{"formula": "Nb14MoGa", "sg": "P4/mmm, no. 123", "xc": "r²SCAN", "calculated E_gap [eV]": 0.00}
{"formula": "CaMnHf2N4", "sg": "Cmcm, no. 63", "xc": "HSE", "calculated E_gap [eV]": 0.70}